DFT results

IrCo6Ni5 [No. 65], uniaxial strain ε = +1.5% along [001]
functional: PBEsol
density of states within about 0.4 eV of the Fermi energy: 1.215 states/eV per atom
spin polarization near EF: -49.43 %
max. atomic spin moment ms: 1.713 μB
E_strained − E_unstrained: 1.551 meV per atom
uniaxial stress σ (positive in tension): 3.289 GPa

Pt3O8 [R-3], -1% biaxial strain in the (0001) plane
functional: LDA
atomic volume: 10.0 Å3/atom